Q: What does r2SCAN with a full core hole give for an O atom (neighbours Ga at 1.98 Å (which has 5 O), In at 2.08 Å (4 O), In at 2.16 Å (6 O), In at 2.32 Å (7 O); 4.0 Å from the defect) at an O vacancy (charge +2; the missing O was bonded to 1 In, 2 Ga and 1 Zn; nearest metals Ga at 2.2 Å, Ga at 2.2 Å, In at 2.3 Å, Zn at 2.7 Å and In at 3.3 Å) in InGaZnO₄ with an amorphous structure (spectrum broadened by 1 eV, photon energies calibrated using the experimental ZnO peak) (remark: not checked against measurements; a learned potential made the glass)?
A: The O K-edge absorption cross section at the 1st of 2 peaks is 1.06 Mb and the peak absorption cross section at the oxygen K edge (2nd peak out of 2) is 0.70 Mb.

Q: What does DFT (r2SCAN) give for the recoil ejection of H3O from the surface of α-quartz SiO2(0001) with 9.7 geminal silanols per nm², then modified (added HCl: 4.2 per nm²) (kick along the outward normal to the group H3O as a whole, which has no covalent bonds to the surface and whose O is outermost, 1.44 nm² cell at 0 K) (remark: not checked against measurements; it's an ion on the surface but leaves neutral, so this includes moving an electron)?
A: The energy cost of removing a neutral H₃O group with both fragment and surface held rigid is 6.49 eV.